Simulation summary

Compound, Symmetry, Theory, Computed difference between the direct and fundamental band gaps (G0W0+SOC) [eV]
CsYZnTe3, Cmcm, G₀W₀@r²SCAN (with r²SCAN's spin-orbit coupling added), 0.01
ScIn3S6, R3, G₀W₀@r²SCAN (with r²SCAN's spin-orbit coupling added), 0.13
calcite-type AlBO3, R-3c, G₀W₀@r²SCAN, 0.13